Calculated properties

r2SCAN+rVV10 predicts that Nb$_2$VTe$_4$Se$_2$ in P3m1, no. 156 has an avg. Bader vol. (Nb) of 15.6 Å3, an avg. Bader vol. (V) of 10.9 Å3, an avg. Bader vol. (Te) of 32.7 Å3 and an avg. Bader vol. (Se) of 30.0 Å3.
r²SCAN predicts that Hf$_3$Ti$_2$Pt$_3$ in P6$_3$/mcm, no. 193 has an avg. Bader vol. (Hf) of 15.5 Å3, an avg. Bader vol. (Ti) of 10.1 Å3 and an avg. Bader vol. (Pt) of 25.7 Å3.
r²SCAN gives Sc$_2$Ni$_3$Pd$_3$ in Pmmm, no. 47 an avg. Bader vol. (Sc) of 9.6 Å3, an avg. Bader vol. (Ni) of 13.7 Å3 and an avg. Bader vol. (Pd) of 17.6 Å3.
r²SCAN predicts that Lu$_2$In in P6$_3$/mmc, no. 194 has an avg. Bader vol. (Lu) of 19.8 Å3 and an avg. Bader vol. (In) of 38.2 Å3.
r²SCAN gives Sc5ZrIn4 in P4/mmm an avg. Bader vol. (Sc) of 14.1 Å3, an avg. Bader vol. (Zr) of 32.0 Å3 and an avg. Bader vol. (In) of 30.9 Å3.
r²SCAN gives Hf$_5$TaRh$_4$ in P4/mmm, no. 123 an avg. Bader vol. (Hf) of 14.0 Å3, an avg. Bader vol. (Ta) of 22.4 Å3 and an avg. Bader vol. (Rh) of 21.2 Å3.
r2SCAN+rVV10 gives Tl$_2$PmYSe$_4$ in P2/m, no. 10 an avg. Bader vol. (Tl) of 30.7 Å3, an avg. Bader vol. (Pm) of 19.2 Å3, an avg. Bader vol. (Y) of 15.4 Å3 and an avg. Bader vol. (Se) of 34.5 Å3.
r²SCAN predicts that antifluorite Na$_2$O has an avg. Bader vol. (Na) of 9.1 Å3 and an avg. Bader vol. (O) of 23.4 Å3.